DFT results

individual In atom on the (211) surface of Mo by r2SCAN+rVV10 (remark: this method missed its lab check on barriers; the program warned about an electronic state; the slab's magnetism may be an artefact) → adatom–surface atom exchange barrier, E_ex 1.721 eV
single W adatom on the Al(111) surface whose outermost layer is one-quarter In by r2SCAN+rVV10 (remark: not checked against measurements; a lower route may have been missed; the adatom is metastable, as it's lower once it enters or rearranges the surface; functionals disagree on its spin; the added element's arrangement is assumed) → adatom–surface atom exchange barrier, E_ex 0.717 eV